Simulation summary

At the r2SCAN, on the structure from HSEsol level, Rb2CuP3S9 (P1) shows an optical relative permittivity at the r²SCAN level of 3.89. According to r2SCAN, on the structure from r2SCAN, AcBC2N2 (P-1) has an optical relative permittivity at the r²SCAN level of 7.77. At the r2SCAN, on the structure from r2SCAN level, YRhTe (F-43m) shows an optical relative permittivity at the r²SCAN level of 14.97. At the r2SCAN, on the structure from HSE06 level, Cu3ScS3 (P-31m) shows an optical relative permittivity at the r²SCAN level of 10.39. At the r2SCAN, on the structure from r2SCAN+rVV10 level, Ba2NBr (R-3m) shows an optical relative permittivity at the r²SCAN level of 4.98. According to r2SCAN, on the structure from HSE06, LiCuO (I4/mmm) has an optical relative permittivity at the r²SCAN level of 5.36. According to r2SCAN, on the structure from r2SCAN+rVV10, CsCuS (Cmcm) has an optical relative permittivity at the r²SCAN level of 4.02. At the r2SCAN, on the structure from HSE06 level, LuCu3S3 (R-3) shows an optical relative permittivity at the r²SCAN level of 8.51. At the r2SCAN, on the structure from r2SCANh level, CuPS3 (C2221) shows an optical relative permittivity at the r²SCAN level of 7.34.